Computed values

We ran DFT-r2SCAN on MoAg4O5 (No. 82) and found that its calculated density is 6.05 g/cm³, its E_hull (compound itself excluded from the hull) is 33 meV atom⁻¹ and its cohesive energy per atom is 4.06 eV/atom.
When RuNaO3 (No. 227) is calculated with DFT-r2SCAN, the calculated density is 4.45 g/cm³ and the cohesive energy per atom is 4.51 eV/atom.
In experiments on CoNa4O4 (P-1), the density is 2.87 g/cm³ (triclinic, directly measured, not X-ray density). When CoNa4O4 (No. 2) is calculated with DFT-PBE, the calculated density is 2.81 g/cm³, the E_hull (compound itself excluded from the hull) is -53 meV atom⁻¹ and the cohesive energy per atom is 3.74 eV/atom.
We ran DFT-r2SCAN on HfLu2CaO6 (No. 2) and found that its calculated density is 8.85 g/cm³, its E_hull (compound itself excluded from the hull) is 109 meV atom⁻¹ and its cohesive energy per atom is 7.06 eV/atom.